Sr4CrMoO8 (Cmmm)
functional: v2-sregTM
density of states N(E) averaged over approximately EF ± 0.4 eV: 0.261 states/eV per atom
electron spin polarization in an energy window around EF: 31.49 %
maximum local spin moment: 2.499 μB

KMnCO3F (P-6c2)
functional: PBEsol+U
remark: not the ground state
maximum local spin moment: 4.703 μB